## pristine Cu(111), reaction HfCp2Me2 → HfC11H13* + CH3* (HfCp2Me2 = bis(cyclopentadienyl)dimethylhafnium) at a full inhibitor layer of acetic acid (bound by AcOH → C2H3O2* + ½ H2; 6.7 per nm²), less one molecule per cell,, 1.48 nm² surface unit cell
r2SCAN+rVV10 results
remark: an unconfirmed saddle; the inhibitors move aside, over an unknown barrier
TS bond length of the reacting Hf–C pair: 2.65 Å
TS bond length of the reacting Hf–Cu pair: 3.94 Å
TS bond length of the reacting C–Cu pair: 2.21 Å